## LaPt3S4 (C2/m)
r²SCAN+rVV10 results
density ρ: 9.29 g/cm³
energy relative to competing phases: 332 meV per atom
cohesive energy: 5.15 eV atom⁻¹
total DOS at the Fermi energy: 0.35 per eV per atom

## Ag₃TaS₄ (P4̄3m, cubic)
r²SCAN+rVV10 results
density ρ: 4.83 g/cm³
energy relative to competing phases: 34 meV per atom
cohesive energy: 4.28 eV atom⁻¹

## NiPtGe (Pnma, orthorhombic), compare: structure
LDA against the same structure results
E − E_ref (LDA, ref: lower-energy structure in the trial report): 26 meV per atom

## LuInS3 (R-3)
HSE06 hybrid DFT results
calculated electronic band gap: 2.8 eV

## RbNi₃Sn₅ (P6/mmm, hexagonal)
GGA-PBE results
magnetic moment per atom: 0.0 μ_B/atom

## BaAg₂As₂(001) surface (I4/mmm, tetragonal)
GGA-PBE results
work function Φ: 2.3 eV

## CaNd2N2Se (P63/mmc)
r2SCAN meta-GGA results
remark: 4f levels left out
calculated direct band gap: 1.81 eV

## Ca₃NiCu₂ (C2/c, monoclinic)
r2SCAN meta-GGA results
formation enthalpy: -0.1 eV atom⁻¹